First-principles data

PBE0-D3(BJ) run on gaseous Si(CH2tBu)(NMe2)3 finished: Si-C bond length (central atom to ligand) = 1.887 Å, minimum Si-N distance from the central atom to a ligand = 1.725 Å, maximum Si-N distance between the central atom and its ligands = 1.735 Å, IAO charge on the central Si = 1.39 e, Bader charge of the central Si atom = 3.07 e
ωB97X-D3(BJ) run on gaseous Si(CF3)F⁺, doublet, cation of: fluoro(trifluoromethyl)silicon finished: Si–C distance = 2.231 Å, center–ligand internuclear distance R(Si–F) = 1.553 Å, ∠C–Si–F = 102 °
PBE0-D3(BJ) run on gaseous SiPhCl3 finished: Si-C bond length (central atom to ligand) = 1.843 Å, Si-Cl bond length (central atom to ligand) = 2.040 Å, IAO charge on the central Si = 1.14 e, Bader charge of the central Si atom = 2.92 e
ωB97X-D3(BJ) run on Co(CH2CHCH2)(CO)3 + SiH2Cl2 → CoCl(CO)3 + SiH2ClCH2CHCH2 ligand-exchange transition state in the gas phase, singlet path finished: r_Si–C (forming bond) = 1.91 Å, BO_Mayer(Si–C) of the forming bond = 0.97
ωB97X-D3(BJ) run on gaseous SiEt(OMe)3⁺, doublet, cation of: ethyltrimethoxysilane finished: center–ligand internuclear distance R(Si–C) = 2.160 Å, center–ligand internuclear distance R(Si–O) = 1.587 Å, smallest angle between Si–C and Si–O bonds at the same Si atom = 100 °, largest ∠C–Si–O = 101 °, O-Si-O bond angle = 117 °
ωB97X-D3(BJ) run on intermediate of the gas-phase reaction Ru(C2H5)Cp(CO)2 + cyclo[CH2SiH2CH2SiH2] → Ru(CH2SiH2CH2SiH2CH2CH3)Cp(CO)2, singlet, whose only reacting bonds are the old Ru-C and the new Ru-C; second reactant: a molecular model of a carbosilane ring of two Si; surface modeled: a low-k organosilicate finished: silicon–carbon distance for the bond that the reaction forms = 2.47 Å, Mayer bond index of the Si-C bond that the reaction creates = 0.31
ωB97X-D3(BJ) run on gaseous Si(CF3)⁺, singlet, rearranged, cation of: (trifluoromethyl)silicon finished: Si–C distance = 2.278 Å
PBE0-D3(BJ) run on gaseous SiMe2(NH2)2 finished: Si-C bond length (central atom to ligand) = 1.871 Å, Si-N bond length (central atom to ligand) = 1.721 Å, IAO charge on the central Si = 1.41 e, Bader charge of the central Si atom = 3.02 e
B3LYP-D4/C-PCM run on first transition state in the aqueous cleavage of the Si-C bond of Si(CH3)3-CH3 (a cluster model of a low-k organosilicate) by HF, 3 further explicit waters, etchant at 1 mol/L, direct path with no adduct; at this point: H transfer finished: silicon–carbon separation along the bond to the leaving group = 2.066 Å, magnitude of the imaginary vibrational frequency = 489 1/cm
PBE0-D3(BJ) run on gaseous SiMe(OH)3 finished: Si-C bond length (central atom to ligand) = 1.846 Å, minimum Si-O distance from the central atom to a ligand = 1.638 Å, maximum Si-O distance between the central atom and its ligands = 1.648 Å, IAO charge on the central Si = 1.72 e, Bader charge of the central Si atom = 3.18 e
B3LYP-D4/C-PCM run on second transition state in the aqueous cleavage of the Si-C bond of SiF3-CH3 (a cluster model of a low-k organosilicate) by HF, 2 further explicit waters, etchant at 1 mol/L, associative path; at this point: Si-O forms, Si-C breaks and 2 H transfers finished: silicon–carbon separation along the bond to the leaving group = 2.024 Å, magnitude of the imaginary vibrational frequency = 1072 1/cm, length of the partially formed Si-O bond = 3.038 Å, forming bond–leaving group bond angle = 59 °
B3LYP-D4/C-PCM run on second transition state in the aqueous cleavage of the Si-C bond of Si(OH)3-CH2SiH3 (a cluster model of SiC or SiCO) by HF2⁻, 6 further explicit waters, etchant at 1 mol/L, associative path; at this point: Si-C breaks and 3 H transfers finished: silicon–carbon separation along the bond to the leaving group = 2.757 Å, magnitude of the imaginary vibrational frequency = 276 1/cm
ωB97X-D3(BJ) run on intermediate in the gas-phase formation of IrH(CO)3 and CH2CHCH2SiH2SiH3 from Ir(CH2CHCH2)(CO)3 and Si2H6 via ligand exchange, singlet, whose only reacting bonds are the old Ir-C and the new Ir-H finished: silicon–carbon distance for the bond that the reaction forms = 3.06 Å, Mayer bond index of the Si-C bond that the reaction creates = 0.10
B3LYP-D4/C-PCM run on second transition state in the aqueous cleavage of the Si-C bond of SiF3-CH3 (a cluster model of a low-k organosilicate) by OH⁻, 4 further explicit waters, etchant at 1 mol/L, associative path; at this point: Si-O forms finished: silicon–carbon separation along the bond to the leaving group = 1.896 Å, magnitude of the imaginary vibrational frequency = 64 1/cm, length of the partially formed Si-O bond = 2.472 Å, forming bond–leaving group bond angle = 87 °
B3LYP-D4/C-PCM run on first transition state in the aqueous cleavage of the Si-C bond of Si(OH)3-CH2SiH3 (a cluster model of SiC or SiCO) by HF, 3 further explicit waters, etchant at 1 mol/L, dissociative path; at this point: H transfer finished: silicon–carbon separation along the bond to the leaving group = 1.942 Å, magnitude of the imaginary vibrational frequency = 742 1/cm
ωB97X-D3(BJ) run on intermediate in the gas-phase formation of Pt(CH2CHCH2)Cl and SiH2ClCH2CHCH2 from Pt(CH2CHCH2)2 and SiH2Cl2 via ligand exchange, singlet, whose only reacting bonds are the old Pt-C and the new Pt-Cl finished: silicon–carbon distance for the bond that the reaction forms = 2.94 Å, Mayer bond index of the Si-C bond that the reaction creates = 0.15
B3LYP-D4/C-PCM run on aqueous species Si(CH2SiH3)(OH)2–CH2SiH3, before any attack on the bond shown by the dash finished: silicon–carbon separation along the bond to the leaving group = 1.855 Å
ωB97X-D3(BJ) run on transition state of the gas-phase reaction MoOF4 + Si(CH3)(OSiH3)3 → Mo(OSi(OSiH3)3)(CH3)F4, singlet path; second reactant: a molecular model of a methyl; surface modeled: a low-k organosilicate finished: breaking Si–C bond length = 2.20 Å, MBO of the breaking Si–C bond = 0.41, r_Mo–C (forming bond) = 2.28 Å, BO_Mayer(Mo–C) of the forming bond = 0.79, r_Si–O (forming bond) = 1.98 Å, BO_Mayer(Si–O) of the forming bond = 0.46
ωB97X-D3(BJ) run on gaseous SiEt(NMe2)3, name: tris(dimethylamino)(ethyl)silane finished: center–ligand internuclear distance R(Si–C) = 1.875 Å, center–ligand internuclear distance R(Si–N) = 1.728 Å, smallest angle between Si–C and Si–N bonds at the same Si atom = 108 °, largest ∠C–Si–N = 113 °, minimum N-Si-N angle = 105 °, maximum N-Si-N angle = 117 °
B3LYP-D4/C-PCM run on first transition state in the aqueous cleavage of the Si-C bond of Si(OH)3-CH2CH2SiH3 (a cluster model of SiC or SiCO) by HF, 3 further explicit waters, etchant at 1 mol/L, associative path; at this point: Si-F forms and H transfer finished: silicon–carbon separation along the bond to the leaving group = 1.880 Å, magnitude of the imaginary vibrational frequency = 136 1/cm, length of the partially formed Si-F bond = 2.082 Å, forming bond–leaving group bond angle = 85 °
ωB97X-D3(BJ) run on bimolecular gas-phase exchange SiHCl3 + Zn(C2H5)2 → SiHCl2CH2CH3 + Zn(C2H5)Cl finished: Si-C bond length in the first product (bond formed by the reaction) = 1.85 Å, BO_Mayer(Si–C) of the new bond in product 1 = 1.10, Hirshfeld charge q(Si) in the first product = 0.36 e, length of the new zinc–chlorine bond in the second reaction product = 2.11 Å, Mayer bond order (MBO) of the newly formed Zn–Cl bond in the second product = 1.02, Hirshfeld (stockholder) charge on the second product's Zn atom = 0.50 e
ωB97X-D3(BJ) run on gaseous SiMe2(OSiMe3)⁻, singlet, anion of: dimethyl(trimethylsiloxo)silicon finished: center–ligand internuclear distance R(Si–C) = 1.939 Å, center–ligand internuclear distance R(Si–O) = 1.767 Å, C-Si-C angle (at the central atom) = 97 degrees, C-Si-O angle (at the central atom) = 97 degrees
B3LYP-D4/C-PCM run on intermediate in the aqueous cleavage of the Si-C bond of Si(OH)3-CH2OH (a cluster model of a low-k film, as made or after a plasma) by acid hydrolysis with H3O⁺, 3 further explicit waters, etchant at 1 mol/L, dissociative path; at this point: with the bond broken and nothing in its place finished: silicon–carbon separation along the bond to the leaving group = 4.687 Å
B3LYP-D4/C-PCM run on third transition state in the aqueous cleavage of the Si-C bond of SiF3-CH(SiH3)2 (a cluster model of SiC or SiCO) by HF2⁻, 3 further explicit waters, etchant at 1 mol/L, associative path; at this point: Si-C breaks and 3 H transfers finished: silicon–carbon separation along the bond to the leaving group = 2.464 Å, magnitude of the imaginary vibrational frequency = 906 1/cm